According to r2SCAN+D3(BJ), ScSeF (space group C2/m, #12) ((001)-plane biaxial strain: +2.25%) (remark: without LO-TO splitting) has a top optical phonon of 378 cm-1.